DFT results

Li2GdTmF8 (I-4, no. 82) by r2SCAN meta-GGA → local magnetic moment on Gd excluding the Tm 4f moments 6.87 μ_B
GdTm(PO4)2 (I-4m2, no. 119) by r2SCAN meta-GGA → local magnetic moment on Gd excluding the Tm 4f moments 6.87 μ_B